Simulation summary

With HSE06, we obtain for BaMn2N2 (space group I4/mmm) a theoretical bandgap energy of 1.48 eV.
With r²SCAN, we obtain for Ca3BiI3 (space group Pm-3m) an electronic part of the relative permittivity at the r²SCAN level of 5.60.
With r²SCAN, we obtain for H₂NaP (space group Fddd) a mean atomic volume of 20.4 A^3/atom.
Calculations on CaLuNO₄ (space group Cmm2) with HSE06 yield a theoretical smallest direct gap of 3.43 eV, a density ρ of 4.81 g/cc and a formation energy with respect to competing phases of 133 meV per atom.
With r²SCAN, we obtain for AlCuK₂Sb₂ (space group Ibam) a density ρ of 4.05 g/cc, a formation energy with respect to competing phases of 77 meV per atom and a cohesive energy per atom of 2.78 eV per atom.
With r2SCAN+rVV10, we obtain for stannite-type CuGaS₄Zn₂ an E_f of -0.84 eV per atom.
With r²SCAN, we obtain for KO₃ (space group Cmcm) a frequency of the lowest-lying optic mode at the zone centre of 72 cm-1 and a maximum phonon frequency ω_max at the Gamma point (no NAC) of 1080 cm-1.
With r2SCAN+D4, we obtain for PH4Cl3 (space group Cm) (no spin) a theoretical smallest direct gap of 5.73 eV.
Calculations on NbRh₃ (space group Pm3̄m) (ISPIN = 1) with r²SCAN yield a density ρ of 11.54 g/cc, a cohesive energy per atom of 6.26 eV per atom and a D(EF) of 0.50 per eV per atom.
With r²SCAN, we obtain for As₂CaK₂O₇ (space group C2/c) a theoretical bandgap energy of 4.44 eV.
Calculations on Mn₃Sb (space group Cmcm) with r²SCAN yield a density ρ of 6.59 g/cc, a formation energy with respect to competing phases of -6 meV per atom, a cohesive energy per atom of 3.19 eV per atom and a D(EF) of 0.58 per eV per atom.
Calculations on AuCO₃Rb (space group Fmmm) with HSE06+D3 yield an E_f of -1.22 eV per atom.
Calculations on CaScGeSi (space group Pmmn) with PBE yield a mean atomic volume of 21.3 A^3/atom.
With PBEsol, we obtain for As₂TiV (space group P3̄m1) a density ρ of 6.47 g/cc and a D(EF) of 0.80 per eV per atom.
With PBEsol, we obtain for GeO₆ThTi (space group Cm) a magnetic moment of 0.00 Bohr magnetons per atom.
Calculations on S₃Sr (space group Aea2) with PBE yield a magnetic moment of 0.00 Bohr magnetons per atom.